DFT results

Task: estimate the PET-MAD-S 1.6 (machine-learned potential) result for the Pt-Pd-Cu compound PtPd2Cu (space group P4/mmm).
Answer: heat of formation -0.11 eV/atom

Q: What does BEEF-vdW give for the Sr-Au-Zn compound Sr2AuZn (space group P2_1/m) (-0.75% (001) biaxial strain)?
A: The calculated energy band gap is 0.00 eV.

Q: What does DFT (PBEsol) give for hafnium silver arsenide (Hf2AgAs4) (space group P-4m2)?
A: The calculated energy band gap is 0.00 eV.

Task: estimate the SevenNet-l3i5 (machine-learned potential) result for magnesium lutetium hafnium oxide (MgLu2HfO6) (space group R3) (remark: without LO-TO splitting).
Answer: highest optical phonon frequency at Γ 641 1/cm